We ran r2SCAN on orthorhombic CeRhAl [Pnma] and found that its Ce–Rh nearest-neighbor distance is 2.60 Å and its Rh–Al nearest-neighbor distance is 2.60 Å.

We ran r2SCAN on hexagonal Eu3Rh4Al12 [P6_3/mmc] and found that its position of the reflectivity dip is 620 nm and its dip reflectance is 45 %.

When orthorhombic AgNpSbS4 [Imma] is calculated with r2SCAN+rVV10, the Ag–S nearest-neighbor distance is 2.56 Å, the Np–S nearest-neighbor distance is 2.68 Å and the Sb–S nearest-neighbor distance is 2.74 Å.

We ran GW (G0W0@HSE06) on trigonal SiAs4Te7 [P-3m1] and found that its computed energy gap is 0.35 eV.